We ran PBEsol on r2SCAN geometries on an extra Nb atom in amorphous W50Si20N30 (relaxed from the largest voids, mean over sites) (remark: the same calculation in r2SCAN missed its lab check; a learned potential made the glass; an estimate, as the glass settled further at some sites; single hops understate the barrier to diffusion) and found that its transition-state solution energy for the easiest hop, relative to bulk niobium is 1.27 eV. We ran r2SCAN meta-GGA on an extra Sn atom in amorphous Ni50Ta50 (relaxed from the largest voids, mean over sites) (remark: not checked against measurements; a learned potential made the glass; some hops end in hardly any well) and found that its transition-state solution energy for the easiest hop, relative to bulk tin is 2.44 eV.